HSE06 predicts that BaSiF6 (space group R-3m) (+3% uniaxial strain along [0001]) has a softest optical mode frequency at q = 0 (negative if unstable) of 34.87 cm-1.

HSE06 gives intermetallic Pd₂InHf (space group P4/mmm) a softest optical mode frequency at q = 0 (negative if unstable) of 82.36 cm-1.

PBEsol gives BiGaO₃ (bismuth gallium oxide) (space group Cm) a softest optical mode frequency at q = 0 (negative if unstable) of 69.32 cm-1, a mean electronic dielectric constant ε_∞ of 5.699 and a mean long-wavelength refractive index of 2.387.

r²SCAN predicts that Ba3Hf2O7 (space group I4/mmm) (+0.75% biaxial strain in the (100) plane) has a softest optical mode frequency at q = 0 (negative if unstable) of 63.47 cm-1, a mean electronic dielectric constant ε_∞ of 4.149 and a mean long-wavelength refractive index of 2.037.

PBEsol gives BaZnTe₂O₇ (space group Ama2) (ε_biax = -1% in the (001) plane) a softest optical mode frequency at q = 0 (negative if unstable) of 52.07 cm-1.

HISS gives Ni₂B (nickel boride) (space group I4/mcm) (uniaxial strain ε = -1.2% along [001]) a softest optical mode frequency at q = 0 (negative if unstable) of 145.3 cm-1.

r²SCAN gives Cu₂In₄SbPS₄ (space group C222) a softest optical mode frequency at q = 0 (negative if unstable) of 45.89 cm-1.

r²SCAN gives GaAl₂P₃ (gallium aluminum phosphide) (space group I-4m2) (under 2 GPa) a softest optical mode frequency at q = 0 (negative if unstable) of 102.7 cm-1, a direction-averaged lattice contribution to the thermal conductivity at room temperature of 49.73 W m⁻¹ K⁻¹, an in-plane (⊥ c) lattice thermal conductivity at room temperature of 55.74 W m⁻¹ K⁻¹ and a directionally averaged lattice thermal conductivity at room temperature without isotope scattering of 50.94 W m⁻¹ K⁻¹.

BEEF-vdW predicts that GaGeTe (space group C2/m) (remark: doubtful: differences from other cells or methods may come from unequal k-meshes, smearings or other settings) has a softest optical mode frequency at q = 0 (negative if unstable) of 36.52 cm-1.

optB88-vdW gives Sb2O2Se (space group I4/mmm) a softest optical mode frequency at q = 0 (negative if unstable) of -51.03 cm-1.

PBEsol gives intermetallic CoRu₃ (space group C2/m) a softest optical mode frequency at q = 0 (negative if unstable) of 120.4 cm-1.

MACE-MPA-0 (machine-learned potential) predicts that MgMn4Sn (space group F-43m) has a softest optical mode frequency at q = 0 (negative if unstable) of 17.72 cm-1.

HSE06 gives intermetallic Hf₂Mo₃Pt (space group R-3m) (using the Hf₂Ta₃Pt cell parameters) a softest optical mode frequency at q = 0 (negative if unstable) of 53.27 cm-1.

MACE-MPA-0 (machine-learned potential) predicts that Sr6ZrO8 (space group Fm-3m) has a softest optical mode frequency at q = 0 (negative if unstable) of 63.14 cm-1.

r²SCAN predicts that intermetallic MgY₂Ni₂ (space group Immm) (under 1.5 GPa) has a softest optical mode frequency at q = 0 (negative if unstable) of 126.5 cm-1.

PBEsol gives Hg₃ZnSTe₃ (space group R3m) a softest optical mode frequency at q = 0 (negative if unstable) of 15.12 cm-1.